- ZnPd4Ca2Si3 in P-4m2: DFT (r2SCAN) single-crystal elastic constant C11 158 GPa, single-crystal elastic constant C12 65.7 GPa, single-crystal elastic constant C13 105 GPa, single-crystal elastic constant C33 143 GPa, single-crystal elastic constant C44 36.8 GPa, single-crystal elastic constant C66 20.0 GPa
- Ti2Ni2Ga in P4/mbm: DFT (r2SCAN) unscreened plasma frequency 3.67 eV, rms Fermi velocity ⟨v_F²⟩^(1/2) 3.65 ×10⁵ m/s, product of resistivity and mean free path 14.1 ×10⁻¹⁶ Ω m², min. plasma freq. 2.29 eV, ħω_p (max) 5.48 eV, resistivity scaling figure of merit ρλ for the best axis 6.84 ×10⁻¹⁶ Ω m²
- As4S4 (tetraarsenic tetrasulfide) in C2/c: r²SCAN with spin–orbit coupling spin splitting ΔE_VB 0.00 meV, spin-splitting parameter α of the valence band 0.00 eV Å, spin-orbit-induced spin splitting in the conduction band 0.00 meV, spin-splitting parameter α of the conduction band 0.00 eV Å
- padmaite (PdBiSe): DFT (r2SCAN) wavelength of the dip in R(λ) 490 nm, reflectivity at the bottom of the spectral dip 47 %
- Ni7SbAs2 in I4/mmm: DFT (r2SCAN) number of 4s electrons per arsenic atom in filled states 1.6, barycentre of the filled part of the As 4s band referenced to the Fermi energy -12.93 eV, number of 4p electrons per arsenic atom in filled states 3.9, barycentre of the filled part of the As 4p band referenced to the Fermi energy -5.37 eV
- C10H4ClMnO4S in P-1: r²SCAN+rVV10 number of 3d electrons per manganese atom in filled states 6.0, occupied Mn 3d band center relative to the valence band maximum -2.29 eV, number of 1s electrons per hydrogen atom in filled states 0.7, occupied H 1s band center relative to the valence band maximum -6.20 eV, number of 2p electrons per carbon atom in filled states 2.5, occupied C 2p band center relative to the valence band maximum -5.49 eV
- ordered V3Sn0.75Si0.25 in Pmmm: DFT (r2SCAN) minimum V–V interatomic distance 2.26 Å, nearest-neighbour V–Si distance 2.58 Å, nearest-neighbour V–Sn distance 2.74 Å
- GaSrH5 in Pnma: DFT (r2SCAN) shear modulus μ 16.6 GPa, elastic modulus (E) 41.3 GPa, Poisson's coefficient ν 0.25, ρ 3.06 g/cc, bulk modulus 26.7 GPa, A^U 0.28
- AlCuPd in Cmcm: DFT (r2SCAN) density of states at the Fermi level 0.22 per eV per atom
- Sc6Al2ON in Fm-3m: DFT (r2SCAN) average QTAIM atomic volume of Sc 12.2 Å3, average QTAIM atomic volume of Al 34.8 Å3, average QTAIM atomic volume of O 12.2 Å3, average QTAIM atomic volume of N 14.1 Å3
- Bi2CaS4 in Cmcm: r²SCAN+rVV10 hole mass parallel to the c-axis 0.32 m_0, a-axis hole mass m_h,a 1.4 m_0, b-axis hole effective mass 1.6 m_0
- In3AuAg3O8 in P-1: DFT (r2SCAN) magnetization M 0.00 μB per atom
- Pt2Co in Immm: DFT (r2SCAN) electronic density of states N(E_F) with SO coupling 0.75 per eV per atom, atomization energy per atom with SOC 5.06 eV per atom
- Al2Fe3Nb in C2/m: DFT (r2SCAN) nearest-neighbour Fe–Al distance 2.49 Å, nearest-neighbour Nb–Fe distance 2.56 Å
- Zn2AgMg4 in R-3m: DFT (r2SCAN) number of 4d electrons per silver atom in filled states 9.9, barycentre of the filled part of the Ag 4d band referenced to the Fermi energy -5.55 eV, number of 3d electrons per zinc atom in filled states 10, barycentre of the filled part of the Zn 3d band referenced to the Fermi energy -7.67 eV
- Al13Pt9Sr4 in P-6m2: DFT (r2SCAN) average QTAIM atomic volume of Sr 17.6 Å3, average QTAIM atomic volume of Pt 34.5 Å3, average QTAIM atomic volume of Al 8.1 Å3